DFT results

CsAl3(Se2O5)3(SeO3)2 in P-62c | DFT-r2SCAN | mean Bader basin volume (Cs): 38.2 Å³ | mean Bader basin volume (Al): 3.2 Å³ | mean Bader basin volume (Se): 14.6 Å³ | mean Bader basin volume (O): 15.2 Å³
Ag3CuSr4 in Pmm2 | DFT-r2SCAN | mean Bader basin volume (Sr): 23.6 Å³ | mean Bader basin volume (Cu): 34.6 Å³ | mean Bader basin volume (Ag): 39.2 Å³
AlRhSc2 in P4/mmm | DFT-r2SCAN | mean Bader basin volume (Sc): 11.2 Å³ | mean Bader basin volume (Rh): 25.2 Å³ | mean Bader basin volume (Al): 24.2 Å³
Sc3RuIn3Ge2 in P-62m | DFT-r2SCAN | mean Bader basin volume (Sc): 12.5 Å³ | mean Bader basin volume (Ru): 23.2 Å³ | mean Bader basin volume (In): 21.2 Å³ | mean Bader basin volume (Ge): 27.8 Å³
Rh6VTi in P4/mmm | DFT-r2SCAN | mean Bader basin volume (Ti): 8.9 Å³ | mean Bader basin volume (V): 9.1 Å³ | mean Bader basin volume (Rh): 15.3 Å³
Zn6MnZr2 in P-3m1 | DFT-r2SCAN | mean Bader basin volume (Zr): 16.1 Å³ | mean Bader basin volume (Mn): 14.3 Å³ | mean Bader basin volume (Zn): 16.3 Å³
CaZnGa in C2/m | DFT-r2SCAN | mean Bader basin volume (Ca): 14.3 Å³ | mean Bader basin volume (Zn): 22.4 Å³ | mean Bader basin volume (Ga): 25.4 Å³
AuAgCuMg in F-43m | DFT-r2SCAN | mean Bader basin volume (Mg): 5.5 Å³ | mean Bader basin volume (Cu): 13.2 Å³ | mean Bader basin volume (Ag): 19.8 Å³ | mean Bader basin volume (Au): 24.7 Å³
Zr2NaK3O6 in C2/m | DFT-r2SCAN | mean Bader basin volume (K): 17.5 Å³ | mean Bader basin volume (Na): 8.0 Å³ | mean Bader basin volume (Zr): 10.4 Å³ | mean Bader basin volume (O): 15.6 Å³
Au8Cu2Ge in Immm | DFT-r2SCAN | mean Bader basin volume (Cu): 10.9 Å³ | mean Bader basin volume (Au): 18.7 Å³ | mean Bader basin volume (Ge): 14.1 Å³
ScK3Sb2 in Ibam | r2SCAN+rVV10 | mean Bader basin volume (K): 26.6 Å³ | mean Bader basin volume (Sc): 14.1 Å³ | mean Bader basin volume (Sb): 68.9 Å³
Co2SrSi in P6_3/mmc | DFT-r2SCAN | mean Bader basin volume (Sr): 21.1 Å³ | mean Bader basin volume (Co): 17.1 Å³ | mean Bader basin volume (Si): 22.4 Å³